Computed values

Within r²SCAN, the (110) surface of BaSnO3 (Pm-3m) (cubic perovskite structure, 17.5 Å slab, with a stepped cut in a cell of 5.84 × 8.27 Å, for the Ba atom 0.99 Å below the outermost atom) (remark: may depend on the slab's thickness) is found to have a Bader charge of 1.59 e and a shortest Ba-O distance of 2.619 Å.
A (1 1 1) slab of Ni-Ga compound NiGa (Pm-3m) (slab thickness 16.6 Å, stepped cleavage surface, lateral cell dimensions 4.07 × 7.05 Å, Ni at depth 1.29 Å from the uppermost atom) was studied in r²SCAN, where its Bader charge equals -0.29 e and its shortest Ni-Ga distance equals 2.463 Å.
The (111) surface of AlN (F-43m) (20.2 Å slab, with a stepped cut in a cell of 6.18 × 6.18 Å at 60°, on one of the slab's two faces, for the Al atom 1.58 Å below the outermost atom) was studied in r²SCAN (remark: may depend on the slab's thickness), where its Bader charge equals 2.39 e and its shortest Al-N distance equals 1.776 Å.
Within r²SCAN, the (010) surface of ZrSi2 (Cmcm) (C49 structure, axes c < a < b, 22.3 Å slab, with a stepped cut in a cell of 3.67 × 7.37 Å, on one of the slab's two faces, for the Si atom 2.31 Å below the outermost atom) is found to have a Bader charge of -1.16 e and a shortest Si-Si distance of 2.309 Å.
A (01-11) slab of SiO2 (silicon(IV) oxide) (P3121) (α-quartz, stepped cut, 16.7 Å-thick slab, 7.31 × 9.83 Å (110°) surface cell, on one face of two, Si atom 1.26 Å deeper than the top atom) was studied in r²SCAN (remark: the slab may have begun to change phase, so it may depend on the thickness; the clean faces are a reconstruction, which may need heat to form; may depend on the slab's thickness; the indices depend on the axes' setting, which may be turned 180° about c from the usual one), where its Bader charge equals 3.23 e and its shortest Si-O distance equals 1.611 Å.